DFT results

At the HSE06 hybrid DFT level, Li on Zn's site next to Si on Ga's site in InGaZnO4 in P2/m (Ga and Zn ordered in rows, charge +1, spin 1/2, about C1 symmetry, nucleus: In with 6 O at 2.15 to 2.25 Å, 3.11 Å from the atom with the most spin) (remark: the isotropic part lacks core polarization) shows a smallest-magnitude principal value of the ¹¹⁵In hyperfine tensor of -14.0 MHz, a ¹¹⁵In A-tensor principal component (middle in magnitude) of -14.5 MHz and a largest-magnitude principal component of the indium-115 hyperfine interaction of -15.9 MHz.
According to HSE06 hybrid DFT, a V(In) center in c-indium oxide (charge -2, spin 1/2, on the In site with 6 O at a mean 2.19 Å, about C1 symmetry, nucleus: In with 6 O at 2.13 to 2.23 Å, 4.71 Å from the atom with the most spin) (remark: this charge is never the stable one; the isotropic part lacks core polarization) has a smallest-magnitude principal value of the ¹¹⁵In hyperfine tensor of -17.5 MHz, a ¹¹⁵In A-tensor principal component (middle in magnitude) of -20.4 MHz and a largest-magnitude principal component of the indium-115 hyperfine interaction of -20.6 MHz.